First-principles data

When electrons in Zn2TeSe (R3m) is calculated with r²SCAN + spin-orbit coupling, the Seebeck coefficient at 600 K (doping 1e+18 per cm³) is -330 μV/K, the Seebeck coefficient at 600 K (doping 1e+19 per cm³) is -152 μV/K and the Seebeck coefficient at 600 K (doping 1e+20 per cm³) is -50 μV/K.

When AgCoCr4Se8 (F-43m) (at 300 K) is calculated with DFT (r2SCAN), the frequency below which heat is carried in 100 nm grains (50%) is 48 cm-1 and the frequency below which heat is carried in 100 nm grains (90%) is 127 cm-1.